a-InGaZnO4 (cooling rate 3 K/ps), H atom (neighbours Zn at 1.82 Å (which has 4 O); nearest O at 2.52 and 2.54 Å) with the most spin in its sphere at interstitial H (charge 0; as H on metal; nearest metals Zn at 1.8 Å, Ga at 2.7 Å, Zn at 2.8 Å, Ga at 3.1 Å and Ga at 3.2 Å); r²SCAN (remark: a learned potential made the glass; this form is never the stable one in HSE06); isotropic hyperfine constant A_iso of ¹H: 1157 MHz; principal value of A(¹H) with the smallest magnitude: 1154 MHz; principal value of A(¹H) with the second-largest magnitude: 1156 MHz; principal hyperfine parameter A_ii of ¹H (largest in magnitude): 1159 MHz